Calculated properties

polar Pca2_1 HfO2(001) slab between the (110) faces of two molybdenum electrodes shorted together, 8 cation planes thick, bcc Mo strained to fit the film, abrupt single-domain model, polarization counted from cubic fluorite, with 1/2 H added for each outermost cation at its top interface, polarized away from the top interface, planes counted from the interface that the polarization points away from by r²SCAN+rVV10 (remark: not checked against measurements) -> plane-resolved DOS at E = EF in cation plane no. 1 0.069 per eV per cation, plane-resolved DOS at E = EF in cation plane no. 2 0.0039 per eV per cation, plane-resolved DOS at E = EF in cation plane no. 3 0.00028 per eV per cation, plane-resolved DOS at E = EF in cation plane no. 4 2.1e-05 per eV per cation, plane-resolved DOS at E = EF in cation plane no. 5 4.5e-05 per eV per cation, plane-resolved DOS at E = EF in cation plane no. 6 0.00059 per eV per cation
B- and P-doped silica glass with B:P:Si = 3:2:14 (simulated as Si28B6P4O75), reaction P-O + HBr → P-Br + H-O of one molecule with one P-O bond, 3-bond average, typical sites by r²SCAN on r²SCAN+rVV10 geometries (remark: the same calculation in r2SCAN+rVV10 missed its lab check on reaction energies; the glass is a bond-switching model; at some sites it includes a lasting rearrangement of the glass) -> energy of reaction from the separated gas molecule and glass, negative when energetically favored 1.11 eV
amorphous In-Ga-Zn oxide (In:Ga:Zn = 3:2:1), In atom (bonded to 4 O and 1 H; to 6 O without the defect; 1.88 Å from the defect) at an O vacancy holding two H (charge 0; as two H on metals; the missing O was bonded to 3 In and 1 Ga; nearest metals In at 2.1 Å, Ga at 2.2 Å, In at 2.4 Å, In at 2.4 Å and Ga at 3.7 Å) by r²SCAN (remark: such values missed their lab check, which had only other elements; a learned potential made the glass) -> ¹¹⁵In quadrupolar coupling constant C_Q 341 MHz, quadrupole asymmetry parameter η 0.38
Si DB (N_3 back-bonds) with added F near the Si3N4/GaN(1-100) interface, 5.0 Å from interface 2 on the amorphous Si3N4 side by HSE (remark: one site in one model) -> net spin moment, q = 0 0.00 μ_B, nearest-neighbour distance of the F atom (F–Si), q = 0 1.594 Å, IAO charge of the F atom, charge state 0 -0.54 e
reaction Al(C2H5)2(Cp)* → Al(C2H5)2* + (Cp)* on Al-terminated D023-ZrAl3(110) by RPBE//rev-vdW-DF2 (remark: a reactant or product has no intact minimum; the reactant is unbound in this method, so this means little) -> ETS − EIS, with the adsorbed reactant as initial state 0.22 eV
amorphous InGaZnO4 with an amorphous Al2O3 overlayer, added Cl atom (bonded to 2 Ga at 2.55 to 2.62 Å and 1 In at 2.58 Å; 2.0 Å into the amorphous InGaZnO4 from the interface) at an O vacancy with added 2 Cl (charge 0; 0.4 Å into the amorphous InGaZnO4 from the interface) in a stack by HSE06 ΔSCF (remark: atoms' shifts narrowly missed their lab check; one small model of the interface; includes a wider rearrangement of the stack) -> Cl 2p3/2 core-level binding energy referenced to the a-InGaZnO4 VBM (calibrated against one experimental line) 195.95 eV
H3PO4-facilitated water attack on cluster-modeled SiGe (SiH(GeH3)2-OH) with Si-O bond rupture in an aqueous medium, associative attack at 1 molar etchant, with 3 more water molecules included explicitly by r²SCAN-D4/SMD//B3LYP-D4 (remark: this method missed its lab check) -> ΔG‡(25 °C, largest rise from reactants or any earlier minimum) 70.0 kJ mol⁻¹, per-bond log10 TST rate (rate in s⁻¹) for 1 M etchant at T = 25 °C 0.5
zincblende GaAs (space group F-43m, cubic), tin–silicon complex (SnGa–SiAs), charge 0, atom: Si with 3 Ga at 2.38 Å and 1 Sn at 2.53 Å, part of the defect by HSE06 ΔSCF on r²SCAN geometries (remark: such values missed their lab check; one k-point can split like atoms by about 0.3 eV; the frozen core may make Si's shifts 10 to 20% too large) -> Si 2p core-level binding energy shift relative to substitutional Si on the Ga site in charge state +1 -2.48 eV
indium gallium oxide (amorphous, 1 In per 1 Ga), O atom (bonded to 2 In and 1 Ga; 2.98 Å from the defect) at an O vacancy with one H 3.0 Å away (charge +1; as H on metal; the missing O was bonded to 2 In and 2 Ga; the metals nearest to the vacant site are In at 2.2 Å, Ga at 2.4 Å, Ga at 2.4 Å, In at 2.8 Å and Ga at 3.4 Å) by HSE06 on r²SCAN geometries (remark: such values missed their lab check; a learned potential made the glass) -> C_Q(¹⁷O) -4.77 MHz
gas-to-solid reaction forming one W(s) from WCl5(g) and 5/2 CH3OH(g), with 5/2 HCHO(g) and 5 HCl(g) as by-products by CCSD(T) with measured sublimation enthalpies -> reaction enthalpy at 298 K 2.27 eV
pristine Al(111), ordered monolayer of the carboxylic acid C12H24O2 (R-COOH → RCOO* + ½ H2, R = undecyl), 3.63 molecules/nm², 1 per cell by r²SCAN+rVV10 on rev-vdW-DF2 geometries (remark: not checked against measurements; a thicker slab binds a little more weakly) -> reaction energy per molecule relative to the uncoated surface and gas-phase molecules (negative = favorable) -2.59 eV
calcium- and tin-codoped wurtzite AlN, with 25% and 25% of cation sites occupied, respectively, unstressed single-domain crystal, disorder represented by a single Al24Ca12Sn12N48 quasirandom cell by HSE (remark: not checked against measurements) -> stress-form piezoelectric constant (e33) 1.54 C/m2, stress-form piezoelectric constant (e31) -0.60 C/m2, stress-form piezoelectric constant (e15) -0.36 C/m2, effective piezoelectric stress coefficient e31,f of a clamped film -1.28 C/m2
ZrCp(NMe2)3 adsorbed on a free monolayer of WSe2, adsorbed without dissociation, 0.66/nm² by ωB97M-V//r²SCAN+rVV10 (remark: not checked against measurements) -> adsorption energy, defined as E(adsorbate/surface) − E(surface) − E(free adsorbate) -0.93 eV
aqueous deprotonation reaction [Cd(H3SiO4)(H2O)5]⁺ → [Cd(H3SiO4)(OH)(H2O)4] + H⁺, ligand, in any protonation state: silicate by PBE0-D3(BJ)/SMD//B3LYP-D4 with no outer waters and a literature proton hydration energy (remark: the same calculation in ωB97M-V/SMD missed its lab check; the method's mean absolute error on like measurements is 4.1 log units) -> negative base-10 logarithm of the acid dissociation constant at 25 °C 12.4
wurtzite GaN (space group P63mc, hexagonal), iron–aluminum complex (FeGa–AlGa), q = 0, S = 5/2, approximately C1 symmetry by PBEsol on HSE06 geometries -> integrated spin density summed over all Al sites 0.01 electrons, integrated spin density summed over all Fe sites 3.83 electrons, integrated spin density summed over all Ga sites 0.17 electrons, integrated spin density summed over all N sites 0.99 electrons
indium zinc oxide (amorphous, 1 In per 2 Zn), Zn atom (with a share of the trapped electrons; neighbours O at 1.95, 2.01 and 2.05 Å; nearest metal In at 2.56 Å; 4.64 Å from the defect) at interstitial H (charge -1; as a hydroxyl; nearest metals Zn at 2.5 Å, Zn at 2.7 Å, In at 2.8 Å, Zn at 2.8 Å and In at 3.1 Å) by HSE06 ΔSCF on r²SCAN geometries (remark: not checked against measurements; a learned potential made the glass; it may ionize in a larger cell; metals trap two of the electrons, and in HSE06 such forms are almost never as stable as charge +1; includes a lasting rearrangement of the glass; without the cell's charged background, about 0.2 eV higher per unit of positive charge) -> Zn 2p chemical shift in binding energy, referenced to the average of all Zn sites in the defect-free film 0.02 eV
Al(CH3)2Cl adsorbed on the CH3-precovered (7.5 nm⁻²), Al/Ni-terminated NiAl(110) surface, surface cell area 0.94 nm² by rev-vdW-DF2 (remark: an adsorbed state may be short-lived; the layer has a lower arrangement that the search missed) -> longest aluminum-carbon bond length in the adsorbate 1.96 Å, Al–Cl bond length in the adsorbate 2.15 Å
OH/H-terminated Ge(100)-(2×1) (one of each per dimer, all OH on the same side of the dimer row), band of the Hf-N stretch of N bonded to two C and Hf (mixed with the rock of CH3 bonded to C; the highest in wavenumber of 3 such; one mode per cell) at the reacting site after the step O-H* + Hf(NEtMe)4 → O-Hf(NEtMe)3* + HNEtMe, cell area 1.3 nm² by r²SCAN+rVV10 (remark: not checked against measurements; the product may have lower forms) -> IR intensity per cell from the dynamic dipole normal to the surface 2.3 km/mol
surface-hydroxylated m-HfO2(001) (7.6 OH_br/nm²), Al atom (in CH3AlCl; bonded to C and Cl, and to 3 O of the surface) of the adsorbed product of the step O-H* + AlMe2Cl → O-AlMeCl* + CH4, adsorbed at a surface density of 0.95 × 10¹⁴ per cm² by PBEsol ΔSCF on r²SCAN+rVV10 geometries (remark: not checked against measurements; the product may have lower forms) -> ΔEB(Al 2p3/2) relative to gaseous Me2AlCl (reference Al bound to 2 C and Cl) -1.95 eV
gaseous InCl2(OSiH3), name: dichloro(siloxo)indium by binary-encounter-Bethe (BEB) theory on G0W0 levels//ωB97X-D3(BJ) (remark: this method missed its lab check) -> maximum total electron-impact ionization cross section 16.0 Å²
an O vacancy in amorphous In-Ge oxide (In:Ge = 5:1), mean over sites by DD-PBE0 (remark: a learned potential made the glass; not checked against measurements) -> minimum one-hop energy barrier for vacancy migration, charge +2 0.65 eV
Br-modified a-InGaZnO4 (O → 2 Br, 3.4 per nm²), initially bare, recoil ejection of InBr from the surface, collective outward surface-normal kick of InBr, 3 In-O and 2 In-Br substrate bonds, In 1.86 Å below the highest atom, 1.16 nm² cell, 0 K by r²SCAN (remark: a learned potential made the glass) -> mean In-O bond length between it and the substrate before the kick 2.19 Å, mean In-Br bond length between it and the substrate before the kick 2.92 Å, In-Br bond length within the group before the kick 2.48 Å, group Bader charge q_Bader before recoil 1.20 e, net atomic charge from Bader analysis of the In atom about to be kicked 1.70 e, pre-recoil average Bader net charge of the bromine atoms bonded to it -0.52 e
In at the coherent interface of Cu(111) with two sheets of h-BN, one solute atom per 0.66 nm², matched at 1:1 surface cells, rotated by 0°, BN strained by 0.7% and 0.7% by rev-vdW-DF2 (remark: the same calculation in r2SCAN missed its lab check; an idealized interface, with no sites tried inside the BN; includes a transfer of charge that parted faces wouldn't have) -> Rice-Wang embrittlement energy per solute atom, signed negative for embrittlers and positive for cohesion enhancers, solute ending up on the BN fracture surface 2.39 eV
clean Si(100)-p(2×2) buckled-dimer surface after addition of 1.7 HBr per nm², recoil ejection of H from the surface, 1.18 nm² slab at 0 K, H launched at 3.7 eV along the outward normal from 0.64 Å below the top atom, 1 bond to substrate Si, single run by r²SCAN molecular dynamics -> maximum restoring force F_max on H 2.96 eV/Å, vertical distance risen by H at the point of strongest force 0.53 Å, off-normal flight angle at the point of H escape 27 deg, in-plane Ek of the H recoil as it escapes the surface 0.05 eV, slab KE as H clears the surface 0.03 eV, maximum displacement magnitude among slab atoms when the H recoil has just cleared the surface 0.07 Å
reaction Cr(CO)4(OH2)(g) + e⁻ → Cr(CO)4⁻(g) + H2O(g) by PBE0-D3(BJ)//ωB97X-D3(BJ) (remark: not checked against measurements) -> thermodynamic threshold energy at 0 K -0.79 eV
amorphous SiO2 with 4.1 OH/nm², band of the rock of CH3 bonded to C (mixed with the C-C stretch of CH3 bonded to C; 2 modes per cell) at the reacting site before the step O-H* + O-Ru(EtCp)* → (O)2Ru* + EtCpH (earlier: Ru(EtCp)(dmpd) binds at O-H and loses dmpd as Hdmpd; dmpd = 2,4-dimethylpentadienyl), cell area 1.5 nm² by GGA-PBEsol (remark: not checked against measurements; one small patch, and a learned potential made the glass) -> IR intensity per cell from the dynamic dipole normal to the surface 1.4 km/mol
gallium zinc oxide (amorphous, 1 Ga per 1 Zn), O atom (neighbours Ga at 1.82 Å (which has 4 O), Zn at 1.89 Å (3 O), Ga at 1.89 Å (4 O); 2.89 Å from the defect) at an O vacancy (charge +2; the missing O was bonded to 2 Ga and 2 Zn; nearest metals Ga at 1.9 Å, Zn at 2.2 Å, Zn at 2.3 Å, Ga at 3.3 Å and Zn at 3.6 Å) by r²SCAN ΔSCF (remark: not checked against measurements; a learned potential made the glass; includes a lasting rearrangement of the glass; without the cell's charged background, about 0.2 eV higher per unit of positive charge) -> O 1s chemical shift in binding energy, referenced to the average of all O sites in the defect-free film 0.49 eV
ScF3 (100) facet at its site of sixfold coordination, ligand transfer F* + HCl → Cl* + HF, which hands Cl to a top Sc atom (originally bonded to 6 F), 1.62 nm² surface cell by ωB97M-V//r²SCAN+rVV10 (remark: not checked against measurements) -> lowest bound-state energy found, referenced to the separated reactants -1.18 eV, reaction energy from the most strongly bound state found to the separated products 1.33 eV
acid-mediated (H3O⁺) hydrolytic rupture of the Ge–O bond in the oxidized-SiGe model compound Ge(OH)3-OSiH3 in water, 6 additional explicit water molecules, 1 M etchant, associative pathway, not the lowest path found by LC-ωPBE-D3(BJ)/SMD//B3LYP-D4 (remark: this method missed its lab check; probably too high, as the hydronium must stay beside the bond) -> ΔG‡(25 °C, largest rise from reactants or any earlier minimum) 53.2 kJ mol⁻¹
hydroxylated hexagonal La2O3(0001) at a coverage of 10.0 OH per nm², reaction O-H* + O-AlCl2* → (O)2AlCl* + HCl (later ligand exchange; following O-H* + AlCl3 → O-AlCl2* + HCl; the grafted Al is bonded to one O and one OH of the surface), 1.20 nm² surface cell by RPBE//r²SCAN+rVV10 (remark: not checked against measurements; the initial surface has a lower form) -> ΔE_rxn (separated products) 1.08 eV
interstitial oxygen near the interface between amorphous HfO2 and monolayer MoS2, 3.7 Å from interface 2 in a-HfO2, coordinated by 1 Hf and 1 O in the +1 charge state and by 3 Hf in the -2 charge state by HSE06+D3(BJ) (remark: one site in one model; its depth differs with its charge; this method missed its lab check) -> A_iso(17O) of the atom with the highest spin population, q = +1 -60.5 MHz
adsorbed OH on Mo(110) with preadsorbed CO at 12.5 per nm², surface cell area 1.12 nm² by RPBE//rev-vdW-DF2 (remark: the same calculation in rev-vdW-DF2 missed its lab check on clean surfaces) -> formation energy referenced to gas-phase H2O and H2 0.14 eV, change in E_ads with respect to the pristine surface (positive = less strongly bound) 1.02 eV